With PBEsol on HSE06 geometries, we obtain for a N_O-Sn_In pair in bixbyite In₂O₃ (charge +1, spin 1/2, on the In site with 6 O at a mean 2.18 Å, about C1 symmetry, nucleus: In with 5 O at 2.13 to 2.33 Å and 1 N at 2.22 Å, 2.22 Å from the atom with the most spin) (remark: the isotropic part lacks core polarization) a ¹¹⁵In isotropic hyperfine constant of -136 MHz and a ¹¹⁵In anisotropic HF coupling A_aniso (A∥ = A_iso + 2A_aniso) of -2.52 MHz. Calculations on O on P's site next to a vacancy of In in zinc-blende InP [F-43m] (charge -1, spin 1/2, about Cs symmetry, nucleus: In with 4 P at 2.55 to 2.57 Å, 2.55 Å from the atom with the most spin) with PBEsol on HSE06 geometries (remark: the isotropic part lacks core polarization) yield a ¹¹⁵In isotropic hyperfine constant of -71.8 MHz and a ¹¹⁵In anisotropic HF coupling A_aniso (A∥ = A_iso + 2A_aniso) of -1.40 MHz.